Within B2GP-PLYP-D3(BJ)//ωB97X-D3(BJ), the electron-induced dipolar dissociation of gaseous WCl5(NH2) into Cl⁻ and WCl4(NH2)⁺ (remark: not checked against measurements) is found to have a thermochemical threshold energy at 0 K of 6.76 eV.
Within r2SCAN+rVV10, pyrrole adsorbed on amorphous Si2N2O with 1.7 NH2, 3.4 OH and 3.4 NH per nm² (coverage 0.85 × 10¹⁴ cm⁻², molecular state) (remark: one small patch, and a learned potential made the glass; the surface is metastable, as it has a lower form) is found to have a shortest hydrogen bond (N-H···N, from the adsorbate's H to the acceptor) of 1.96 Å and a largest change in N-H bond length on adsorption of 0.018 Å.
gaseous IrF3Cl (name: chlorotrifluoroiridium) was studied in B2GP-PLYP-D3(BJ)//ωB97X-D3(BJ) (remark: not checked against measurements; a ground state's spin is unsure), where its adiabatic ionization energy equals 11.33 eV.
The etch step HF(g) → F (on 3 Rh) + H (on 3 Rh) (HF breaking its H-F bond) on Rh (111) surface, no adsorbates (0.99 nm² supercell) was studied in transition-state theory on r2SCAN+rVV10 (remark: not checked against measurements; r2SCAN+rVV10's magnetism here may be an artefact), where its log10 of the rate of crossing the barrier in s⁻¹ (from the gas at 1 Torr, per free site, 25 °C) equals 0.8, its log10 of the rate of crossing the barrier in s⁻¹ (from the gas at 1 Torr, per free site, 250 °C) equals 1.9, its log10 of the rate of crossing the barrier in s⁻¹ (from the gas at 1 Torr, per free site, 600 °C) equals 2.7, its log10 of the rate constant of crossing the barrier in s⁻¹ (from the adsorbed state, 25 °C) equals 4.6, its log10 of the rate constant of crossing the barrier in s⁻¹ (from the adsorbed state, 250 °C) equals 7.5 and its log10 of the rate constant of crossing the barrier in s⁻¹ (from the adsorbed state, 600 °C) equals 9.1.